Calculated properties

## bimolecular gas-phase abstraction step GeH3 + WF6 → GeH3F + WF5
ωB97X-D3(BJ) results
q_Hirshfeld(W) in product 1: 0.94 e
r_Ge–F (new bond in product 2): 1.75 angstrom
Mayer bond order of the new Ge-F bond in the second product: 0.92
Hirshfeld charge at the Ge center of the second product: 0.41 e